Calculated properties

YSc2AlN4 (P2/m), neutral Al vacancy, 32-atom cell, from the pure elements by LDA => energy of formation 6.89 eV
In3Al3As5Sb (Cm), neutral As vacancy (next to 2 Al and 2 In), 36-atom cell, from the pure elements by PBE (remark: doubtful) => energy of formation 2.76 eV
SnGeSi4 (#44), neutral Si-site vacancy (V_Si) (next to 2 Si and 2 Sn), vs. pure elements, 30 atoms/cell by SevenNet-l3i5 (machine-learned potential) => energy of formation 1.01 eV
Mg2CdZnO4 (Pmm2), neutral O vacancy (site 2 of 4), 32-atom cell, from the pure elements by PBEsol => energy of formation 5.03 eV
K2PdC2 (P-3m1), neutral C vacancy, 30-atom cell, from the pure elements by PET-OMat-S (machine-learned potential) => energy of formation 4.11 eV
Pd2BaCTe (#25), neutral Te-site vacancy (V_Te), vs. pure elements, 30 atoms/cell by PET-OMat-S (machine-learned potential) => energy of formation 0.49 eV
In5GaSe6, neutral Ga-on-Se antisite (site 5 of 6) in a sheet, 36-atom cell, from the pure elements by PBEsol => energy of formation 3.05 eV
GeTe (#8), neutral antisite Ge on the Te sublattice (Ge_Te), (10-10) biaxial strain ε = -1.6%, 32-atom cell, Ge-rich limit by PW91 (remark: doubtful: it includes the strain energy of another functional's geometry) => energy of formation 0.95 eV
ScLiSn (F-43m), neutral Sn vacancy, 24-atom cell, from the pure elements by MS2 (remark: doubtful: it includes the strain energy of another functional's geometry) => energy of formation 3.59 eV
TiSn3S4Se4 (P3m1), neutral Se vacancy (site 3 of 4), 36-atom cell, from the pure elements by PET-OMat-S (machine-learned potential) (remark: doubtful: it includes the strain energy of another functional's geometry) => energy of formation 0.90 eV
GaAs (#119), neutral antisite Ga on the As sublattice (Ga_As), (001) biaxial strain ε = -2%, 32-atom cell, As-rich limit by PBE (remark: doubtful) => energy of formation 2.70 eV
Mo2WSi6 (#21), neutral Mo-site vacancy (V_Mo), vs. pure elements, 36 atoms/cell by PBEsol => energy of formation 3.07 eV
YPtCu4 (F-43m), neutral Y vacancy, 24-atom cell, from the pure elements by PET-OMat-S (machine-learned potential) => energy of formation 3.78 eV
Mg2GeSiN4 (#4), neutral Mg-site vacancy (V_Mg) (site 1 of 2), vs. pure elements, 32 atoms/cell by PBE+D3(BJ) (remark: doubtful: it includes the strain energy of another functional's geometry) => energy of formation 6.80 eV
rock-salt RbH (#225), neutral Rb-site vacancy (V_Rb), supercell of 32 atoms, under hydrogen-rich conditions by PBE+D3(BJ) (remark: doubtful: it includes the strain energy of another functional's geometry) => energy of formation 2.53 eV
Sb4S3Te3 (P-1), neutral Sb vacancy (site 2 of 2), 30-atom cell, from the pure elements by PBE (remark: doubtful: it includes the strain energy of another functional's geometry) => energy of formation 1.06 eV
Heusler InAg2Li, neutral Li-site vacancy (V_Li), vs. pure elements, 32 atoms/cell by r2SCAN => energy of formation 1.46 eV
Co2Ta4N (#227), neutral H interstitial (H_i), vs. pure elements, 28 atoms/cell by r2SCAN (remark: doubtful) => energy of formation 0.22 eV
Co2TaZr2Si3 (#36), neutral Si-site vacancy (V_Si) (site 3 of 3), vs. pure elements, 48 atoms/cell by PET-OMAD-S (machine-learned potential) => energy of formation 3.99 eV
Pb4SnS3Te2 (#8), neutral Pb-site vacancy (V_Pb) (site 2 of 4), vs. pure elements, 30 atoms/cell by rev-vdW-DF2 => energy of formation 2.01 eV
TiSSe, neutral Se vacancy in a sheet, 36-atom cell, from the pure elements by PBE (remark: doubtful: it includes the strain energy of another functional's geometry) => energy of formation 1.31 eV
BaSe3 (#113), neutral interstitial Se (Se_i), supercell of 32 atoms, under selenium-rich conditions by r2SCAN => energy of formation 1.65 eV
ScAlO3 (R3c), neutral Sc vacancy, 40-atom cell, from the pure elements by PBEsol => energy of formation 13.12 eV
ScSbSeTe2, neutral antisite Sb on the Sc sublattice (Sb_Sc) in a sheet, vs. pure elements, 35 atoms/cell by PBEsol => energy of formation 2.48 eV